When CuBO2 in I-42d is calculated with r²SCAN+U, the volume per atom is 8.1 Å³ per atom.